Calculated properties

- PH3 on an initially clean (100) surface of TaC, undissociated, 0.78 molecules/nm²: r²SCAN+rVV10 shortest bond from adsorbate P to surface Ta 2.61 angstrom, largest change in d(P–H) from the free to the adsorbed molecule -0.006 angstrom